Task: estimate the DD-RSH-CAM result for CuGdO2 (R-3m).
Answer: maximum atom-resolved spin moment 6.986 Bohr magnetons

Q: What does DFT (PBEsol) give for AgBa2 (P-3m1)?
A: The softest optical mode frequency at q = 0 (negative if unstable) is 57.03 1/cm, the phonon-limited in-plane resistivity ρ_ab at 300 K is 50.77 μΩ cm, the 300 K lattice-scattering resistivity along c is 49.47 μΩ cm, the electron-phonon coupling constant λ is 0.400 and the electron mean free path (EMFP) at 300 K is 5.142 nm.

Q: What does r2SCAN meta-GGA give for RuRhTa (P63/mmc) (remark: without LO-TO splitting)?
A: The top zone-centre optical mode is 248 1/cm.

Q: What does DFT (PBEsol) give for SnMgPAs (I212121) (remark: doubtful)?
A: The mean electronic dielectric constant ε_∞ is 10.62 and the zero-frequency electronic refractive index (directional average) is 3.259.

Task: estimate the r2SCAN meta-GGA result for NiIrW2 (P4/mmm).
Answer: theoretical energy band gap 0.00 eV

Task: estimate the MACE-MPA-0 (machine-learned potential) result for Sn7Se2Te5 (C2/m).
Answer: softest optical mode frequency at q = 0 (negative if unstable) -31.76 1/cm

Q: What does r2SCAN+SOC give for Li3SbS4 (P-43m) (-0.5% biaxial strain in the (001) plane)?
A: The E_strain is 0.141 meV atom⁻¹ and the ⟨σ_∥⟩ (tension positive) is -0.210 GPa.

Task: estimate the SOGGA result for AlGa4AsSb4 (R3m).
Answer: average DOS within approximately ±0.2 eV of the Fermi level 0.034 states/eV per atom

Q: What does DFT (PBEsol) give for Pb9Gd2La (P-3m1)?
A: The bulk modulus B_0 is 55 GPa.

Task: estimate the rVV10 result for 4Hb-TaS2 ((11-20) plane strained biaxially by -0.75%).
Answer: theoretical energy band gap 0.00 eV

Q: What does r2SCAN+rVV10 give for TlTeH (P-1) (+1.6% biaxial strain in the (100) plane)?
A: The atomic volume is 30.3 Å³ per atom.

Q: What does DFT (PBEsol) give for NiIrSi4 (R-3m) (remark: without LO-TO splitting)?
A: The top zone-centre optical mode is 385 1/cm.